formula	space group	system	theory	remark	result
SnInPd₂	P4/mmm	-	PET-OMat-S (machine-learned potential)	without LO-TO splitting	highest Γ-point phonon frequency 147 cm^-1
Sn₂HfSiO₈	C2/m	-	SevenNet-0+D3(BJ) (machine-learned potential)	-	bulk modulus 208 GPa
PtPdSnSi	Pmc21	-	PBEsol	-	density ρ 10.85 g cm⁻³; average nearest-neighbor distance 2.461 Å; unit-cell edge length a 3.719 Å; cell length b 6.394 Å; c 5.771 Å; average nearest-neighbor distance at the 8-coordinate Sn site 2.795 Å
Al₅RuW₂	P4/mmm	+2.25% shear strain between [100] and [001]	MACE-MPA-0 (machine-learned potential)	-	shear stress τ 1.781 GPa